Calculations on the reaction Mo(CO)6 → Mo(CO)5* + CO on methylated amorphous SiO₂ with 2.8 Si-CH₃/nm² and 1.4 OH/nm² (model of SiOCH) (A = 1.45 nm², P = 10 Pa) with transition-state theory on ωB97M-V//r2SCAN+rVV10 (remark: r2SCAN+rVV10 missed its lab check on sticking probabilities; one patch of a glass that a learned potential made; the slab may have a lower form) yield a Arrhenius activation energy of the reaction from the adsorbed state (250 °C) of 1.24 eV, a log10 of the rate constant of the reaction from the adsorbed state in s⁻¹ (250 °C) of 1.6, a log10 of the reverse rate constant in s⁻¹ (250 °C) of 9.5 and a log10 of the reaction probability per collision (250 °C) of -10.3.